{"formula": "BiOsSe", "sg": "#14", "case": "(001) face, 12.0 Å film", "xc": "HISS", "remark": "doubtful: the run may have ended in a false, metastable or unconverged electronic or spin state", "surface energy [J/m²]": 1.3}
{"formula": "AlCu₂Hf", "sg": "#194", "case": "(10-10) face, 7.2 Å film", "xc": "r2SCAN", "surface energy [J/m²]": 2.4}
{"formula": "CuSe₃TlZr", "sg": "#63", "case": "(110) face, 3.7 Å film", "xc": "r2SCAN", "surface energy [J/m²]": 0.7}
{"formula": "Ta2Mo2C3", "sg": "C2/m", "case": "(010) surface, 6.2 Å film", "xc": "r²SCAN+D3(BJ)", "surface energy [J/m²]": 3.8}
{"formula": "CuGa₂Sc₂", "sg": "#12", "case": "(010) face, 8.2 Å film", "xc": "HISS", "remark": "doubtful: it includes the strain energy of another functional's geometry", "surface energy [J/m²]": 1.7}
{"formula": "Ba₃Ga₂Pd₂", "sg": "#71", "case": "(100) face, 8.7 Å film", "xc": "vdW-DF-cx", "remark": "doubtful: it includes the strain energy of another functional's geometry", "surface energy [J/m²]": 0.8}
{"formula": "C₂Y₃", "sg": "#164", "case": "(11-20) face, 3.6 Å film", "xc": "SG4", "remark": "doubtful: it includes the strain energy of another functional's geometry", "surface energy [J/m²]": 1.3}
{"formula": "beta-platinum(IV) oxide", "sg": "#58", "case": "(110) face, 6.4 Å film", "xc": "r2SCAN", "surface energy [J/m²]": 1.4}